DFT results

Calculations on gaseous Pd(allyl)(OH)⁻ (doublet, anion of: (allyl)(hydroxo)palladium) with ωB97X-D3(BJ) yield a shortest Pd-C distance (center to ligand) of 2.097 Å, a longest Pd-C distance (center to ligand) of 2.311 Å, a Pd-O distance of 2.051 Å and a O-Pd-allyl angle of 170 degrees.
With HSE06 on r2SCAN geometries, we obtain for the edge-type threading dislocation in AlN (aluminum nitride) (P6_3mc) (1/3⟨11-20⟩(1-100) slip system, dislocation line along [0001], lowest-energy core configuration found, dipole supercell with cores 16 Å apart) (remark: this method missed its lab check) a highest filled level above the bulk valence band (over both cores, with a bulk gap of 5.59 eV) of 0.52 eV and a lowest empty level above the bulk valence band (over both cores, with a bulk gap of 5.59 eV) of 4.50 eV.